DFT results

| formula | space group | method | result |
|---|---|---|---|
| Hf3InC | Pm-3m | DFT-r2SCAN | solar-weighted absorptance of a planar surface 53 %; plasmonic FOM (−Re ε/Im ε) at 633 nm 0.00; power reflection coefficient at 633 nm 41 %; light transmittance τ_v of a layer of thickness 10 nm under daylight illumination 27 % |
| BaCaAs2O7 | C2 | r2SCAN+rVV10 | net magnetic moment μ 0.00 μ_B/atom |
| KLiF2 | Pnma | DFT-r2SCAN | average volume per atom 14.1 Å^3/atom |
| La6YTh | P3m1 | DFT-PBEsol | superconducting coherence length in the clean limit 17 nm; λ × mean-squared phonon energy 88 meV²; spread of SC gap Δ(k) over the FS 25 %; London penetration depth λ_L in the clean limit 91 nm; ω_log 7.1 meV |
| Li2InBi | Fm-3m | r2SCAN+rVV10, for the best-conducting or the mean polarisation | energy of the lowest-lying plasmon mode for the most conducting or the mean polarization 12.04 eV |
| LiSr2Fe2N3 | C2/c | DFT-r2SCAN | net magnetic moment μ 0.00 μ_B/atom |
| LaRuBN | P4/nmm | linear response in PBEsol | electron-phonon coupling constant λ 0.66 |
| KSrNb2O6 | Fm-3m | DFT-r2SCAN | net magnetic moment μ 0.00 μ_B/atom |
| TiBeB | P-6m2 | isotropic Eliashberg theory in PBEsol | superconducting transition temperature from isotropic Eliashberg theory 0.1 K |
| Li3Cu2P2 | P3m1 | DFT-r2SCAN | density 3.32 g/cc; E_hull (compound itself excluded from the hull) 37 meV atom⁻¹; cohesive energy per atom 3.29 eV/atom; DOS at E_F 0.15 per eV per atom |
| C14 ReBe2 | - | DFT-PBEsol | ω_log 25.3 meV; London penetration depth λ_L in the clean limit 42 nm; superconducting coherence length in the clean limit 628 nm; λ × mean-squared phonon energy 586 meV² |
| K16O7(O2) | Immm | DFT-HSE06 | computed direct band gap 3.08 eV |